bare Pt(111) surface relative to amorphous SiO2 with 4.1 OH nm⁻², initial uptake of HfCl4 after the inhibitor butanethiol (100 Pa; a layer with a one-molecule gap in each cell wherever it stays), precursor pressure at the surface 10 Pa; transition-state theory on rev-vdW-DF2//r2SCAN+rVV10 (no better than guessing on published processes) (remark: this method missed its lab check on sticking probabilities; first steps on ideal surfaces, not a film's selectivity; one patch of a glass that a learned potential made; the limits are for a further step that takes 1 s or no time; the slab has a lower form; this approach missed its lab check on selectivity; uptake on Pt(111) is rough); lower limit of log10 of the uptake rate on Pt(111) over that on SiO2 (150 °C) -10.3; lower limit of log10 of the uptake rate on Pt(111) over that on SiO2 (250 °C) -11.0; lower limit of log10 of the uptake rate on Pt(111) over that on SiO2 (350 °C) -11.2; upper limit of log10 of the uptake rate on Pt(111) over that on SiO2 (150 °C) -0.5; upper limit of log10 of the uptake rate on Pt(111) over that on SiO2 (250 °C) -0.5; upper limit of log10 of the uptake rate on Pt(111) over that on SiO2 (350 °C) -0.1